- bare (001) surface of monoclinic HfO2, surface Hf atom (bonded to 6 O; 0.8 Å below the adsorbate-free surface's top heavy atom) beside intact adsorbed acetic acid, coverage 0.95 per nm²: HSE06 ΔSCF on r²SCAN+rVV10 geometries (remark: its lab check passed, but had no case like this; the surface is metastable, as it has a lower form; its calibration, in a metal, may not carry over; at best metastable, as a reacted form is lower; a bond of the surface opens; less sure for a transition metal in a compound) Hf 4f7/2 core-level binding energy (CLBE, from the surface's pre-adsorption vacuum level, aligned to one measured peak) 22.28 eV